{"compound": "ZnPd4Y2Si3", "space_group": "P-4m2, #115", "method": "HSE06", "density of states within about 0.4 eV of the Fermi level [states/eV per atom]": 0.427}
{"compound": "cubic niobium carbide", "system": "Pb dopant on a Nb site, 1 of 16 replaced", "method": "LDA", "density of states within about 0.4 eV of the Fermi level [states/eV per atom]": 0.375}
{"compound": "ReMoS3Se", "space_group": "Pmm2, #25", "system": "Ga dopant on a Re site (next to 4 S and 2 Se), 1 of 4 replaced", "method": "HISS", "density of states within about 0.4 eV of the Fermi level [states/eV per atom]": 0.220}
{"compound": "W4NbSi10", "space_group": "I4/mmm, #139", "method": "PBEsol", "density of states within about 0.4 eV of the Fermi level [states/eV per atom]": 0.186}
{"compound": "Al2Ga6N5P3", "space_group": "Cm, #8", "system": "neutral interstitial Cu atom, 32-atom host supercell", "method": "r²SCAN+D4", "density of states within about 0.4 eV of the Fermi level [states/eV per atom]": 0.081}
{"compound": "MgBa2SbO6", "space_group": "Fm-3m, #225", "method": "PBEsol", "density of states within about 0.4 eV of the Fermi level [states/eV per atom]": 0.662}
{"compound": "Z-phase CrNbN", "system": "W dopant on a Cr site, 1 of 8 replaced", "method": "PBEsol", "density of states within about 0.4 eV of the Fermi level [states/eV per atom]": 0.383}
{"compound": "V4N2PAs", "space_group": "P-6m2", "system": "C substituting for N, 1 in 8", "method": "r²SCAN", "density of states within about 0.4 eV of the Fermi level [states/eV per atom]": 0.680}